DFT results

MnSiN2 [Pna21] / LAK / largest on-site spin moment: 4.293 μ_B
chromium niobate [I-4m2] / LDA+U / largest on-site spin moment: 2.823 μ_B